DFT results

Formula  Symmetry  Theory  Result
C8H16N2O6S  C2/c, No. 15  r2SCAN+rVV10  average partial charge on carbon by Bader partitioning 0.46 e; average partial charge on hydrogen by Bader partitioning 0.38 e; average partial charge on oxygen by Bader partitioning -1.28 e; average partial charge on nitrogen by Bader partitioning -1.19 e; average partial charge on sulfur by Bader partitioning 0.31 e
SrMnCl5  C2/c, No. 15  r2SCAN+U+rVV10  average partial charge on strontium by Bader partitioning 1.65 e; average partial charge on manganese by Bader partitioning 1.60 e; average partial charge on chlorine by Bader partitioning -0.65 e